PBEsol+SOC gives cubic CaYCuAl [F-43m] a volume of 22 Å³ per atom.
r²SCAN predicts that triclinic Mo8NbW [P-1] has a volume of 16 Å³ per atom.